Computed values

r2SCAN with HSE06 band edges predicts that the Mo/amorphous ZrO2 interface (remark: a learned potential made the glass; doubtful) has a barrier height Φ_Bp of 3.84 eV. DFT-r2SCAN gives Be on CdS(0001) an interfacial energy σ of 0.906 J/m2.